First-principles data

When UAl$_{4}$ (Imma) is calculated with PBE, the net moment is 0.0 μB per atom.

We ran r²SCAN on FePd$_{2}$Pt (P4/mmm) and found that its net moment is 1.1 μB per atom.

When Li$_{3}$ScCuGa$_{3}$ (R3m) is calculated with HSE06 with spin-orbit coupling, the narrowing of HSE06's band gap by spin-orbit coupling is 0.00 eV.

We ran r2SCAN+U on Na2MnP2O7 (C2/c) and found that its largest atomic moment is 4.11 μB, its magnetisation is 0.00 T and its lead of parallel spins over the best other order is -3 meV per magnetic atom.

When Ca$_{12}$Ni$_{2}$Zn$_{3}$ (I4/mmm) is calculated with r²SCAN, the energy of formation is -0.1 eV per atom.

We ran r²SCAN on VPO$_{4}$·H$_{2}$O (C2/c) and found that its largest atomic moment is 1.51 μB, its magnetisation is 0.27 T and its lead of parallel spins over the best other order is 1.3 meV per magnetic atom.

When Ba$_{3}$NbSb$_{5}$ (P6$_{3}$/mcm) is calculated with r²SCAN, the density is 6.22 g/cm³, the energy above competing phases is 94 meV/atom, the cohesive energy is 3.66 eV/atom and the states at Fermi level is 0.87 per eV per atom.

We ran PBE on AgAsS$_{2}$ (P2$_{1}$/c) and found that its net moment is 0.0 μB per atom.